First-principles data

Within ωB97M-V//ωB97X-D3(BJ), the gas-phase dissociation Nb(SH)5⁺ (rearranged) → Nb(SH)4 + SH⁺ (remark: not checked against measurements) is found to have a 0 K dissociation energy of 4.07 eV.

Within DFT-r2SCAN, the MnP-type PtSi(010) / 7 atomic planes of Ta-terminated rock-salt TaN(111) / MnP-type PtSi(010) junction (listed from the bottom up, matched at 1:4:1 surface cells, strained by up to 2.9%, each crystal's close-packed rows turned from the last one's by 15° then 15°) (remark: an idealized interface; a layer is distorted or partly rebuilt) is found to have a net charge per unit area of the bottom PtSi from Bader analysis of -5.2 e/nm², an electrons lost per unit area by the TaN (Bader analysis, negative if gained) of 10.3 e/nm² and a net areal Bader charge of the upper PtSi layer of -5.2 e/nm².